crystal; case; theory; remark; Q_Bader of O (ground state) [e]; final-state Bader charge of O, including the core-hole charge [e]
OH-terminated amorphous Al2O3 (7.2 OH nm⁻²); "surface O atom (bonded to H and 2 Al; donating an H bond to O; 2.5 Å below the adsorbate-free surface's top heavy atom) beside reacted AlMe3 (split into C2H6Al (on O) and CH3 (on Al)), coverage 0.90 per nm²"; r²SCAN on r²SCAN+rVV10 geometries; "one small patch, and a learned potential made the glass; the surface is metastable, as it has a lower form; other products may be lower"; -1.56; -0.92